Calculated properties

We ran HSE06-D3(BJ)//r2SCAN+rVV10 on bis(ethylcyclopentadienyl)ruthenium adsorbed on a full inhibitor layer of (dimethylamino)trimethylsilane (bound by SiMe3(NMe2) + H* → SiC3H9* + C2H7N; 2.8 per nm²) on Cu2O(100) with 5.6 bridging OH per 100 Å² (model for the native oxide on copper) (1.43 nm² of surface per supercell) (remark: not checked against measurements) and found that its adsorption energy for molecular (undissociated) adsorption, negative if favourable is -0.76 eV.